{"compound": "hydroxylated α-cristobalite SiO2(101) (single silanols, 4.9 OH/nm²)", "system": "band of the bend of CH bonded to two C and Ir (the highest in wavenumber of 5 such; 3 modes per cell) at the reacting site after the step O-H* + Ir(MeCp)(chd) → O-Ir(chd)* + MeCpH (chd = 1,3-cyclohexadiene), 1.6 nm² cell", "method": "PBEsol", "remark": "not checked against measurements; the product may have lower forms; rough, from few k-points", "I_IR per cell (in-plane, x + y) [km/mol]": 9.0}